compound & space group & case & theory & remark & result \\
\hline
tetragonal Y$_{2}$PCl$_{3}$ & P4/mmm, No. 123 & biaxial ε$_{∥}$ = -0.75%, (100) plane & PBE & doubtful & density of states within about 0.2 eV of the Fermi energy 0.244 states/eV per atom \\
trigonal ZrTiVN$_{3}$ (zirconium titanium vanadium nitride) & P$\bar{3}$m1, No. 164 & P$\bar{3}$m1 site ordering, fraction of unlike pairs = 33% & optB88-vdW & - & density of states within about 0.4 eV of the Fermi energy 0.575 states/eV per atom \\
Pb2ZrTiO6 & R3m & - & PBEsol0 & doubtful: the step to a band edge, which was taken from another method's bands, may not hold here & computed minimum direct energy gap 4.979 eV \\
monoclinic Ti-Mo-Fe compound Ti$_{2}$MoFe & P2/m, No. 10 & - & r2SCAN & doubtful & density of states within about 0.2 eV of the Fermi energy 0.973 states/eV per atom; avg. Fermi velocity v$_{F}$ 3.185 10⁵ m/s; spin polarization ratio near the Fermi energy -2.00 %; maximum local spin moment 2.071 Bohr magnetons \\